We ran r2SCAN ΔSCF on r2SCAN+rVV10 geometries on a surface Hf atom (bonded to 6 O, and to N of the adsorbate; 1.8 Å below the adsorbate-free surface's top heavy atom; one of 2 alike) beside the adsorbed product of the step O-H* + HfCp(NMe2)3 → O-Hf(C5H5)(NMe2)2* + HNMe2 on OH-terminated m-HfO2(-111) (terminal OH: 2.3 nm⁻², bridging OH: 2.3 nm⁻²) (surface concentration Γ = 0.76 nm⁻²) (remark: its lab check passed, but had no case like this; the product may have lower forms; less sure for a transition metal in a compound) and found that its EB(Hf 4f7/2) − EB(substrate Hf 4f7/2) is 0.00 eV, its initial-state part of BE(Hf 4f7/2) − BE(substrate Hf 4f7/2) is 0.04 eV and its ΔBE_final(Hf 4f7/2) vs. substrate peak is -0.04 eV.